Calculated properties

antipolar orthorhombic (Pbca) HfO2 with Er on 6.25% of the cation sites and compensating vacancies on 1.56% of the O sites (clamped to the polar phase's (001) plane at -2% biaxial strain, in its own lowest orientation, one quasi-random Hf30Er2O63 cell) was studied in PBEsol (remark: not checked against measurements), where its pseudocubic short-axis length equals 4.931 Å, its b_pc (a_pc ≤ b_pc ≤ c_pc) equals 5.135 Å and its longest cell edge in the pseudocubic setting equals 5.245 Å.
Within PBEsol, polar orthorhombic (Pca21) Hf0.5Zr0.5O2 with N on 3.12% of the anion sites and compensating vacancies on 1.56% of the O sites (clamped to the polar phase's (111) plane at -2% biaxial strain, in its own lowest orientation, one quasi-random Hf16Zr16O61N2 cell) (remark: not checked against measurements) is found to have a pseudocubic short-axis length of 5.013 Å, a b_pc (a_pc ≤ b_pc ≤ c_pc) of 5.038 Å and a longest cell edge in the pseudocubic setting of 5.200 Å.
antipolar orthorhombic (Pbca) Hf0.25Zr0.75O2 doped with 6.25 cat.% Gd, charge-compensated by oxygen vacancies on 1.56% of the O sites (σ = 0, single SQS configuration, Zr23Hf7Gd2O63) was studied in r2SCAN (remark: not checked against measurements), where its pseudocubic short-axis length equals 5.057 Å, its b_pc (a_pc ≤ b_pc ≤ c_pc) equals 5.122 Å and its longest cell edge in the pseudocubic setting equals 5.278 Å.